First-principles data

crystal & case & theory & remark & shortest distance from the molecule's C to the surface's Mo [Å] & shortest distance from the molecule's O to the surface's Mo [Å] & height of the precursor's Mo above the undisturbed layer's top heavy atom [Å] & net Bader charge of the adsorbed molecule [e] \\
\hline
bare Mo(110) & Mo(CO)6 adsorbed on a full inhibitor layer of butanoic acid (bound by nPrCOOH → C4H7O* + O* + ½ H2; 3.9 per nm²), less one molecule per cell,, 1.54 nm² cell & r²SCAN+rVV10 & it binds more strongly between the inhibitors & 2.11 & 2.07 & -1.9 & -1.48 \\